Calculated properties

Cd₅STe₄ [Cm] was studied in PBE, where its m_h* (harmonic average over directions) equals 0.139 m₀.
Neutral V_Zn in magnesium zinc oxide MgZnO₂ [R3̄m] (28-atom cell, chemical potentials of the pure elements) was studied in PW91, where its E_form equals 5.46 eV.
Al₃P₂As [Pmn2₁] was studied in PBE, where its bulk elastic modulus equals 77 GPa.
Within r2SCAN, Sn3Ge [Cc] is found to have a volume of 29.1 Å3/atom.
In experiments on Al2O3 (phase not stated), the mean surface energy is 0.9 J/m². Within revPBE+D3(BJ), the (100) surface of theta-Al2O3 [C2/m] (22.9 Å film) (remark: doubtful: it includes the strain energy of another functional's geometry) is found to have a surface formation energy of 1.20 J/m².
Within PBEsol, a neutral Co vacancy in spinel CoCr2O4 [Fd-3m] (28-atom cell) is found to have a total magnetic moment per cell of 13 μ_B and a largest single-site spin moment (m_max) of 2.279 μ_B.
Neutral V_O (site 1 of 2) in silver(II,III) oxide [P2₁/c] (28-atom supercell, Ag-rich conditions) was studied in PET-MAD-S 1.6 (machine-learned potential), where its E_form equals 0.76 eV.
the hafnium titanium vanadium nitride Hf₂TiVN₄ [Cmmm] was studied in PET-OMat-S (machine-learned potential), where its bulk elastic modulus equals 246 GPa.